[r²SCAN] BaCdOS (P63mc): O p-orbital contribution to the top of the valence band = 58 %
[r²SCAN] ZnSrOS (P6_3mc): O p-orbital contribution to the top of the valence band = 28 %
[r²SCAN] NaNi2O4 (P21/m): O p-orbital contribution to the top of the valence band = 61 %
[r²SCAN] cubic ZrOS: O p-orbital contribution to the top of the valence band = 14 %
[r²SCAN] InRa2O3Cl (P4/nmm): O p-orbital contribution to the top of the valence band = 93 %